| Crystal | Symmetry | Case | Functional | Heat of solution of germanium on the silicon sublattice [eV] | Heat of solution of germanium on the silicon sublattice at the solubility limit [eV] | Misfit volume of substitutional germanium on the silicon sublattice [Å^3] | Ge–vacancy binding energy for Ge on the Si site [eV] |
|---|---|---|---|---|---|---|---|
| A15 Mo3Si | Pm-3n | dilute Ge solute | r²SCAN | -0.62 | 0.01 | 1.8 | 0.16 |